We ran r²SCAN on In₂AuSrGe (I4mm, tetragonal) and found that its DOS within ~0.2 eV of EF is 0.235 states/eV per atom, its orientationally averaged unscreened plasma frequency is 4.433 eV, its ab-plane unscreened plasma frequency is 5.057 eV, its Drude ħω_p (c-axis component) is 2.795 eV, its bulk resistivity × MFP, directional mean is 23.74 10⁻¹⁶ Ω m² and its ρ0λ within the basal plane is 18.44 10⁻¹⁶ Ω m². We ran r²SCAN on Na₄K₂Rb₂SeS₃ (I4mm, tetragonal) and found that its mean atomic volume is 27.7 Å3/atom. When Ni₄Pt (I4/m, tetragonal) is calculated with r²SCAN, the net magnetization is 0.70 μB/atom. We ran PET-MAD-S 1.6 (machine-learned potential) on SnBa₅S₆ (C2/m, monoclinic) and found that its isotropic shear modulus μ (Hill approximation) is 27.84 GPa, its VRH Young's modulus is 69.22 GPa, its Poisson's ratio νH in the Hill approximation is 0.243, its longitudinal sound speed in the polycrystalline material is 4.335 km/s, its speed of sound (shear waves, polycrystal) is 2.526 km/s and its Debye temperature derived from elastic moduli is 263.8 K. We ran HSE on TiNbMo2O6 (R3) (remark: doubtful) and found that its calculated bandgap energy is 0.45 eV. When GaAu₂Mn (Fm3̄m, cubic) (-1.2% axial strain in the [110] direction) is calculated with WC, the DOS within ~0.2 eV of EF is 0.425 states/eV per atom, the Fermi velocity averaged over the Fermi surface is 7.729 10⁵ m/s, the spin polarisation near the Fermi level is -19.90 % and the highest spin moment of any atom is 3.876 μ_B. We ran GGA-PBEsol on HgMgSe₂ (P4̄m2, tetragonal) and found that its largest normal-mode wavenumber at the simulation cell's Brillouin-zone center is 281.4 cm⁻¹ and its ΔH_mix relative to MgSe (F4̄3m) and HgSe (F4̄3m) is 12.91 meV per atom. When PdSn₂TeS₄Se (P1, triclinic) is calculated with HSE06+D3(BJ), the calculated direct band gap is 1.478 eV. We ran PET-MAD-S 1.6 (machine-learned potential) on PtRhTa (P6₃/mmc, hexagonal) and found that its lowest zone-center optical phonon frequency (negative if imaginary) is 67.59 cm⁻¹. When MgRbSbI₆ (P312, trigonal) (at 8 GPa) is calculated with vdW-DF-C09, the mean atomic volume is 33.4 Å3/atom. When PbSr₄O₅ (I4, tetragonal) is calculated with r²SCAN, the lowest zone-center optical phonon frequency (negative if imaginary) is 64.51 cm⁻¹. We ran HSE on BaPtZn2Si (I4mm) and found that its DOS within ~0.2 eV of EF is 0.333 states/eV per atom.